Calculated properties

Compound  System  Functional  Remark  Result
H interstitial near the interfaces of HfO₂ on SiO₂ on Si(110)  1.2 Å into the Si from interface 1, the upper (110) face of Si against SiO2, bonded to 1 O at charge +1, bonded to 1 Si at charge -1  HISS  one site in one model; its depth differs with its charge; the same calculation in HSE06 missed its lab check  transition level above valence band of Si (+1/-1) 1.10 eV
interstitial H near the interface of HfO2 on In-terminated InAs(001)  7.1 Å into the InAs from interface 2, the lower cation-terminated (001) face of InAs against HfO2, bonded to 1 As at charge +1, bonded to 1 In at charge -1, Fermi level at the VBM of InAs, against H2 molecules  r2SCAN  one site in one model; its depth differs with its charge; not checked against measurements  formation energy (charge +1) 0.62 eV; formation energy (charge -1) 1.91 eV